Simulation summary

Task: estimate the r2SCAN+U result for TiSnO4 (space group P-421m) (temperature: 300).
Answer: lattice thermal conductivity along c at 300 K by the Boltzmann equation in r2SCAN+U 11.48 W/(m K)

Task: estimate the a learned potential, harmonic, on a structure that the potential relaxed and DFT didn't result for Ca4Ni2RuC5 (space group C2).
Answer: lowest optical phonon at Γ (negative if imaginary) by a learned potential 95 cm⁻¹, highest phonon at Γ without the LO shift by a learned potential 1691 cm⁻¹, lowest phonon among the waves that double the cell (negative if imaginary) by a learned potential 42 cm⁻¹, most imaginary phonon (negative, or 0 if there is none) by a learned potential -24 cm⁻¹ and top of the phonon spectrum by a learned potential 1693 cm⁻¹

Q: What does r2SCAN+U give for TiVO$_3$ (space group R3c)?
A: The density is 4.69 g/cm³ and the energy above competing phases is 16 meV/atom.

Q: What does r²SCAN give for LiNbO3-type ZnTiO$_3$ (space group R3c)?
A: The lattice thermal conductivity along a at 300 K by the Boltzmann equation in r2SCAN is 5.18 W/(m K), the lattice thermal conductivity along b at 300 K by the Boltzmann equation in r2SCAN is 5.18 W/(m K), the lattice thermal conductivity along c at 300 K by the Boltzmann equation in r2SCAN is 5.68 W/(m K), the free path beyond which half of the heat is carried at 300 K by the Boltzmann equation in r2SCAN is 34.7 nm, the mean lattice thermal conductivity with one isotope of each element at 300 K by the Boltzmann equation in r2SCAN is 5.39 W/(m K) and the share of the heat-carrying phonons' scattering that is by four-phonon collisions at 300 K by the Boltzmann equation in r2SCAN is 10.9 %.

Q: What does r²SCAN give for Nb3As (space group P42/n)?
A: The width of the hyperbolic range of photon energy is 0.00 eV, the chroma C* is 2, the lightness L* is 80, the redness a* is 0.00, the yellowness b* is 2 and the least plasma energy over polarisations is 1.94 eV.

Q: What does G₀W₀@r2SCAN (with r2SCAN's spin-orbit coupling added) give for CsLaZnTe$_3$ (space group Cmcm)?
A: The calculated least direct gap by G0W0 with spin-orbit coupling is 2.52 eV and the calculated excess of the least direct gap over the band gap by G0W0 with spin-orbit coupling is 0.00 eV.

Experimentally, TaB (Cmcm) has a work function of 2.89 eV.
Q: What does r²SCAN give for the (001) surface of CrB-type TaB?
A: The work function is 3.6 eV.

Q: What does HSE give for ZrSnO$_4$ (space group P2/c)?
A: The calculated least direct gap is 5.47 eV, the calculated band gap with spin-orbit coupling is 5.30 eV, the density is 6.25 g/cm³ and the energy above competing phases is 37 meV/atom.

Task: estimate the r²SCAN result for PbTi$_2$O$_5$ (space group Pmmn).
Answer: volume 14 Å³ per atom

In the lab, ZnS (P63mc) shows a band gap of 3.85 eV (4H).
Q: What does DD-RSH-CAM with spin-orbit coupling give for 4H-ZnS (space group P6$_3$mc)?
A: The calculated band gap is 4.2 eV.

Task: estimate the Boltzmann equation in r2SCAN result for VS (space group P6$_3$/mmc) (remark: without scattering by spins).
Answer: ratio of the best direction's lattice thermal conductivity to the worst's at 300 K by the Boltzmann equation in r2SCAN 1.50, lattice thermal conductivity in its worst direction at 300 K by the Boltzmann equation in r2SCAN 16.14 W/(m K) and mean lattice thermal conductivity in r2SCAN at 300 K 19.2 W/(m K)

Q: What does r²SCAN give for the (11-22) surface of MnCu4In (space group P63mc)?
A: The surface energy is 1.5 J/m².

Q: What does G₀W₀@r2SCAN give for Hf2CSe (space group P63/mmc)?
A: The lifetime of electrons at 2 eV by G0W0 is 12.3 fs, the inelastic mean free path of electrons at 2 eV by G0W0 is 6.2 nm, the inelastic mean free path of electrons at 5 eV by G0W0 is 1.0 nm, the lifetime of holes at 2 eV by G0W0 is 9.7 fs and the inelastic mean free path of holes at 2 eV by G0W0 is 5.3 nm.

Q: What does r2SCAN+U give for the rhombohedral Mg2 Mn1 O6 W1(10-17) surface (space group R3, rhombohedral)?
A: The surface energy is 1.1 J/m².

Task: estimate the r2SCAN+U result for Ba$_2$MgTiO$_5$ (space group Ima2).
Answer: density 5.26 g/cm³ and energy above competing phases 122 meV/atom

Task: estimate the r²SCAN result for LiVAs (space group P4/nmm).
Answer: shear modulus 40 GPa and Young's modulus 98 GPa

Task: estimate the r2SCAN+rVV10 result for CuMg$_2$AlSe$_4$ (space group Pmn2$_1$).
Answer: calculated band gap 2.0 eV

In experiments on AgNO3 (Pbca), the refractive index is 1.744 (293 K).
Q: What does r2SCANh, of the electrons alone, at long wavelengths give for AgNO3 (space group R3m)?
A: The birefringence is 0.300 and the refractive index is 1.758.

Q: What does r²SCAN give for the (30$\bar{1}$) surface of Ba$_3$Sn$_2$N$_2$ (space group P2$_1$/m)?
A: The surface energy is 0.5 J/m².

Q: What does the Boltzmann equation for a metal (r2SCAN, scaled by Ziman's formula, with PBEsol's spin-orbit correction) give for La3SnO (space group Pm-3m)?
A: The phonon-limited resistivity at 77 K by Ziman's formula in r2SCAN, with any correction for spin-orbit coupling is 8.87 μΩ cm.

Q: What does anisotropic Eliashberg theory in r2SCAN give for PdAsSe (space group P2$_1$3)?
A: The superconducting temperature by anisotropic Eliashberg theory in r2SCAN, with any correction for spin-orbit coupling is 1.6 K.

Experimentally, Rh3Pb2S2 (rhodplumsite, R-3m) has a density of 9.85 g/cm³.
Q: What does r2SCAN+rVV10 give for Rh$_3$Pb$_2$S$_2$ (space group C2/m)?
A: The density is 9.57 g/cm³, the energy above competing phases is 43 meV/atom, the cohesive energy is 4.66 eV/atom and the states at Fermi level is 0.39 per eV per atom.

Task: estimate the r²SCAN result for the (11$\bar{1}$) surface of Nb$_9$O$_{21}$(AsO$_4$) (space group C2).
Answer: surface energy 0.9 J/m²

Task: estimate the phonons at Γ and the response to a field (r2SCAN) result for BiInO3 (space group Pna21).
Answer: static permittivity, as AMSET was given it 44.5 and polar phonon's effective energy 54 meV